When a neutral Se vacancy defect (site 2 of 4) in Ga3InSe4 (P3m1) (32 atoms/cell) is calculated with PBE+D3(BJ), the average outward displacement of the defect's nearest neighbors is -0.159 Å and the maximum atomic displacement in the host lattice is 0.161 Å. When a neutral W vacancy defect (next to 2 Se and 4 Te) in MoSe3TeW (Imm2) (24 atoms/cell) is calculated with PBE+D3(BJ), the average outward displacement of the defect's nearest neighbors is -0.105 Å and the maximum atomic displacement in the host lattice is 0.133 Å. When a neutral S vacancy defect (site 3 of 5) in MoS5Se3W3 (P3m1) (36 atoms/cell) is calculated with PBE+D3(BJ), the average outward displacement of the defect's nearest neighbors is 0.001 Å and the maximum atomic displacement in the host lattice is 0.082 Å. When neutral antisite Ru on the Cu sublattice in Al4CuRu (R-3m) (24 atoms/cell) is calculated with GGA-PBEsol, the average outward displacement of the defect's nearest neighbors is -0.009 Å and the maximum atomic displacement in the host lattice is 0.035 Å. We ran DFT-LDA on a neutral Ge vacancy (site 2 of 3) in SiGe3S4Se4 (P1) (36-atom cell) and found that its average outward displacement of the defect's nearest neighbors is -0.550 Å and its maximum atomic displacement in the host lattice is 1.948 Å. We ran GGA-PBEsol on a neutral O vacancy defect in B1 OZn (54 atoms/cell) and found that its average outward displacement of the defect's nearest neighbors is -0.067 Å and its maximum atomic displacement in the host lattice is 0.067 Å. When neutral antisite W on the Mo sublattice (site 2 of 5) in Mo5N8W3 (Pm) (32 atoms/cell) is calculated with r²SCAN, the average outward displacement of the defect's nearest neighbors is -0.011 Å and the maximum atomic displacement in the host lattice is 0.013 Å. We ran GGA-PBEsol on neutral antisite Sb on the P sublattice in AsIn4PSb2 (P3m1) (biaxial ε_∥ = -0.75%, (0001) plane in the ordered lattice's basis, cell size 32 atoms) and found that its average outward displacement of the defect's nearest neighbors is 0.177 Å and its maximum atomic displacement in the host lattice is 0.276 Å. We ran GGA-PBEsol on neutral antisite Al on the Zn sublattice (site 2 of 2) in Al3GaO8Zn2 (P1) (28 atoms/cell) and found that its average outward displacement of the defect's nearest neighbors is -0.150 Å and its maximum atomic displacement in the host lattice is 0.166 Å. When neutral antisite Hf on the Zr sublattice in Hf2S6Zr (R-3) (36 atoms/cell) is calculated with PBE+D3(BJ), the average outward displacement of the defect's nearest neighbors is -0.019 Å and the maximum atomic displacement in the host lattice is 0.020 Å. We ran GGA-PBEsol on a neutral Se vacancy (site 2 of 5) in Cd6Se5Te (P3m1) (36-atom cell) and found that its average outward displacement of the defect's nearest neighbors is -0.459 Å and its maximum atomic displacement in the host lattice is 1.002 Å. When a neutral Ga vacancy (site 2 of 2) in In2GaN3 (P3m1) (36-atom cell) is calculated with GGA-PBEsol, the average outward displacement of the defect's nearest neighbors is 0.509 Å and the maximum atomic displacement in the host lattice is 0.639 Å.